Simulation summary

Within DFT (r2SCAN), SmRh2Ge2 (I4/mmm) is found to have a real part of the dielectric function at 633 nm of -0.46 and an imaginary relative permittivity (2nk) at 633 nm of 16. Li6CoFe(CO3)2(PO4)2 (Pm, monoclinic) was studied in r2SCAN+U shifted to the HSE06 gap, where its RI (long-wavelength limit) equals 1.64, its electronic dielectric constant equals 2.70, its real part of the complex refractive index at 589 nm equals 1.66, its long-wavelength birefringence equals 0.086, its Δn(589 nm) equals 0.090 and its Abbe's number equals 59. Within DFT (r2SCAN), Y3Cu2Zn4 (C2/m, monoclinic) is found to have a σ_abs/V for a small spherical nanoparticle in water at λ = 400–700 nm of 38 μm²/μm³ and a σ_abs/V for a small spherical nanoparticle in water at λ = 700–1350 nm of 4.0 μm²/μm³. Within DFT (r2SCAN), Ru2RhPt (P4mm, tetragonal) is found to have a stiffness coefficient c11 of 596 GPa, a stiffness coefficient c12 of 113 GPa, a stiffness coefficient c13 of 210 GPa, a stiffness coefficient c33 of 478 GPa, a stiffness coefficient c44 of 184 GPa and a stiffness coefficient c66 of 130 GPa. Y2Ni3Si (P6_3/mmc, hexagonal) was studied in DFT (r2SCAN), where its Y-site Vzz equals 1.42 ×10²¹ V/m², its EFG asymmetry parameter η at the Y site equals 0.00, its Ni-site Vzz equals 1.42 ×10²¹ V/m², its EFG asymmetry parameter η at the Ni site equals 0.01, its absolute value of the nuclear quadrupole coupling constant of nickel equals 5.55 MHz and its highest Ni NQR frequency equals 2.78 MHz. Within DFT (r2SCAN), Zr5AlSb2 (I4/mcm, tetragonal) is found to have a total DOS at the Fermi energy calculated with SOC of 0.53 per eV per atom. Within DFT (r2SCAN), CaAl3 (R-3m, rhombohedral) is found to have a D(EF) of 0.41 per eV per atom. C5H12Cl2N4OZn (P-1, triclinic) was studied in r2SCAN+rVV10, where its stiffness coefficient c45 equals 2.8 GPa, its stiffness coefficient c46 equals 1.2 GPa and its stiffness coefficient c56 equals -0.9 GPa. LiTlDyCl5 (C2/c, monoclinic) was studied in r2SCAN+rVV10, where its electron band mass equals 1.70 mₑ. Within r2SCAN+rVV10, K2AgBr3 (Pnma, orthorhombic) is found to have an occupation n_3p per K atom of 6.0, an occupied K 3p band center relative to the valence band maximum of -12.42 eV, an occupation n_4d per Ag atom of 9.9, an occupied Ag 4d band center relative to the valence band maximum of -2.02 eV, an occupation n_4p per Br atom of 5.7 and an occupied Br 4p band center relative to the valence band maximum of -1.68 eV. Within DFT (r2SCAN), Ti7Se12 (P-1) is found to have a mean atomic volume of 21.5 Å³ per atom. Within DFT (r2SCAN), RuRh5Ga6 (Immm, orthorhombic) is found to have an unscreened free-electron (Drude) plasma energy of 4.42 eV, a lowest of the three principal unscreened plasma energies of 4.20 eV, a lowest plasmon frequency of 19.47 eV, a solar absorptance of an opaque sample of 48 %, a T_lum (film thickness 10 nm) of 25 % and a spectral width of the hyperbolic regime of 0.00 eV. ThHg3 (P6_3/mmc, hexagonal) was studied in DFT (r2SCAN), where its Th-site Vzz equals 8.86 ×10²¹ V/m², its EFG asymmetry parameter η at the Th site equals 0.00, its absolute value of the nuclear quadrupole coupling constant of thorium equals 666 MHz and its highest Th NQR frequency equals 200 MHz. Within r2SCAN with spin–orbit coupling, PbCuScSe3 (Cmcm, orthorhombic) is found to have a hole-band spin splitting of 0.00 meV, a VB spin-splitting coefficient α of 0.00 eV Å, a spin-splitting energy ΔE (CB) of 0.00 meV and a conduction-band spin-splitting coefficient α of 0.00 eV Å. Within r2SCAN+U, Bi2NiUO8 (Cmmm, orthorhombic) is found to have a magnetic moment per atom of 0.00 μB/atom. Fe2Pd2Pt5 (C2/m, monoclinic) was studied in hybrid DFT (HSE06), where its calculated VBM–CBM gap equals 0.00 eV. Ba2Cu2RhO6 (C2/m, monoclinic) was studied in r2SCAN+U, where its saturation magnetic polarisation Js equals 0.22 T. NaPaF6 (Fm-3m, cubic) was studied in r2SCAN shifted to the HSE06 gap with spin–orbit coupling, where its absorption threshold for vertical transitions at α = 10 μm⁻¹ equals 7.98 eV, its direct contribution to the absorption coefficient at 589 nm equals 0.00 per μm and its theoretical maximum power conversion efficiency of a 0.5 μm thick solar cell from direct absorption equals 0.0 %. Within DFT (r2SCAN), SrRu2Ga3 (Cmcm) is found to have a Sr 4d partial density of states at the Fermi level per eV per Sr atom of 0.30, a Ru 4d partial density of states at the Fermi level per eV per Ru atom of 0.96, a Ga 4s partial density of states at the Fermi level per eV per Ga atom of 0.021 and a Ga 4p partial density of states at the Fermi level per eV per Ga atom of 0.24. Within r2SCAN+U, NpF3 (neptunium(III) fluoride) (P6_3/mmc, hexagonal) is found to have an energy above the ground-state hull of 42 meV atom⁻¹ and a mass density of 9.05 g/cm³. As measured, NpF3 (hexagonal, P-3c1) has a density of 9.12 g/cm³. HfNiC (P-62m) was studied in hybrid DFT (HSE06), where its bandgap calculated with spin–orbit coupling (SOC) equals 0.00 eV. C8H4ClNO2 (Pna21) was studied in r2SCAN+rVV10, where its occupation n_2p per C atom equals 2.5, its occupied C 2p band center relative to the valence band maximum equals -5.21 eV, its occupation n_1s per H atom equals 0.6, its occupied H 1s band center relative to the valence band maximum equals -6.39 eV, its occupation n_2p per O atom equals 4.6 and its occupied O 2p band center relative to the valence band maximum equals -3.82 eV. Rb2KInBr4 (P2/m, monoclinic) was studied in r2SCAN+rVV10, where its mean atomic volume equals 37.6 Å³ per atom. Within DFT (r2SCAN), SrNi3In2 (P6/mmm, hexagonal) is found to have an occupation n_3d per Ni atom of 9.0, a centre of gravity of the occupied Ni 3d states with respect to the Fermi energy of -1.50 eV, an occupation n_5s per In atom of 1.3, a centre of gravity of the occupied In 5s states with respect to the Fermi energy of -6.10 eV, an occupation n_5p per In atom of 2.6 and a centre of gravity of the occupied In 5p states with respect to the Fermi energy of -3.00 eV.